First-principles data

Compound & Case & Method & Remark & Result \\
\hline
reaction Ru(chd)(CO)3* → Ru(cyclo[CH2CHCHCHCHCH])(CO)3* + H* on Ru(0001) precovered with 7.5 CO per nm² & 1.59 nm² cell, chd: 1,3-cyclohexadiene & rev-vdW-DF2 & this method puts whole depositions too far uphill & reaction energy relative to isolated adsorbed species, without coadsorbate interactions 0.19 eV \\
surface reaction MoO(C2H4)F3_ads → MoOF3_ads + C2H4_ads over Mo(110) & - & RPBE//rev-vdW-DF2 & this method puts whole depositions too far uphill & reaction energy relative to isolated adsorbed species, without coadsorbate interactions -0.77 eV \\
methylated a-SiO2 representing SiOCH, with surface densities of 2.8 nm⁻² for Si-CH3 and 1.4 nm⁻² for OH & reaction O-H* + Ru(dmbd)(CO)3 → O-Ru(CO)3(dmbd·H)* (Ru(dmbd)(CO)3 = tricarbonyl(2,3-dimethylbutadiene)ruthenium) at a full inhibitor layer of acetic acid (bound by AcOH + OH* → C2H3O2* + H2O; 0.7 per nm²), cell footprint 1.45 nm² & rev-vdW-DF2//r2SCAN+rVV10 & not checked against measurements; one patch of a glass that a learned potential made; the slab may have a lower form & E(adsorbed products) − E(separated reactants) 1.55 eV \\
splitting of an adsorbed O2 molecule into 2 O adatoms on O-precovered Rh(211), initial O coverage 16.9 nm⁻² & 1.07 nm² of surface per periodic cell & RPBE//rev-vdW-DF2 & not checked against measurements; the surface itself rearranges; the layer rearranges into a higher form than its reference, and a lower one may exist; an adsorbed state may be short-lived; the layer has a lower arrangement that the search missed; may include a further rebuilding of the surface; the layer is metastable; the products may have a lower form, or attract & reaction energy relative to isolated adsorbed species, without coadsorbate interactions -0.76 eV \\
amorphous WO3 with 4.1 OH/nm² (model of the native oxide on W) & reaction EtOH → OEt* + H* (by O-H scission; EtOH = ethanol), cell footprint 1.46 nm² & HSE06-D3(BJ)//r2SCAN+rVV10 & not checked against measurements; one patch of a glass that a learned potential made & E(adsorbed products) − E(separated reactants) -0.58 eV \\